orthorhombic LuN3Sc2 [Immm]; PBE; volume: 12.2 Å^3/atom
trigonal S2Te2VW [P3m1], (0001) biaxial strain, ε = +3%; r2SCAN+rVV10 (remark: doubtful: it includes the strain energy of another functional's geometry); energy relative to the unstrained structure: 1.748 meV atom⁻¹
Ir6AgNi [P-6m2]; LDA (VWN); calculated energy gap: 0.00 eV
orthorhombic MoNb3S8 [Pmm2], uniaxially strained by -1% along [001]; rev-vdW-DF2 (remark: doubtful); near-Fermi-level density of states (DOS, window half-width ≈ 0.4 eV): 0.577 states/eV per atom